DFT results

## film of Fm-3m Li2S(110) on I-42d CuInS2(110)
r²SCAN+rVV10 with HSE06 band edges results
valence band offset of Li2S with respect to CuInS2: -1.30 eV
conduction band offset of Li2S with respect to CuInS2: 1.84 eV